First-principles data

1. Cs6InAs3 (cesium indium arsenide) (#11): r²SCAN lowest formation energy of an AB + BA antisite defect pair 1.68 eV
2. Dy2TlN (P63/mmc): r²SCAN lowest formation energy of an AB + BA antisite defect pair 3.44 eV
3. Mo3Mn3C (Fd-3m): r²SCAN lowest formation energy of an AB + BA antisite defect pair 0.73 eV
4. Ag2HgGeSeS3 (Pc), elements: metals: r²SCAN lowest formation energy of an AB + BA antisite defect pair 0.14 eV
5. FeSi-type PtAl: r²SCAN lowest formation energy of an AB + BA antisite defect pair 3.29 eV
6. Fe4AlGe (iron aluminum germanide) (#12): r²SCAN lowest formation energy of an AB + BA antisite defect pair 0.12 eV
7. YCuGe (yttrium copper germanide) (#194): r²SCAN lowest formation energy of an AB + BA antisite defect pair 1.37 eV
8. alpha-BaCu2Se2: r2SCAN+rVV10 lowest formation energy of an AB + BA antisite defect pair 3.68 eV
9. Lu2MgSe4 (Fd-3m): r²SCAN lowest formation energy of an AB + BA antisite defect pair 1.14 eV
10. PtBiSb (P213): r²SCAN lowest formation energy of an AB + BA antisite defect pair 0.06 eV
11. SrAg2SiSe4 (#23): HSE06 lowest formation energy of an AB + BA antisite defect pair 0.65 eV
12. LiAgGa intermetallic (#194): r²SCAN lowest formation energy of an AB + BA antisite defect pair 0.04 eV
13. Mn2Al2Sb (manganese aluminum antimonide) (#12): r²SCAN lowest formation energy of an AB + BA antisite defect pair -0.47 eV
14. Li3TaO4 (lithium tantalum oxide) (#13), elements: metals: r²SCAN lowest formation energy of an AB + BA antisite defect pair 1.68 eV
15. Cs2Ag2TiS4 (cesium silver titanium sulfide) (#132): r²SCAN lowest formation energy of an AB + BA antisite defect pair 2.10 eV
16. SrCu2O2 (strontium copper oxide) (#141): r²SCAN lowest formation energy of an AB + BA antisite defect pair 2.07 eV